First-principles data

r2SCAN run on ordered Mg₁.₅Zn₄.₅Pd (Immm) finished: interband ε2 (0.5 eV) = 124, interband ε2 (0.75 eV) = 72, interband ε2 (1 eV) = 51, interband ε2 (1.25 eV) = 33, interband ε2 (1.5 eV) = 26, interband ε2 (2 eV) = 19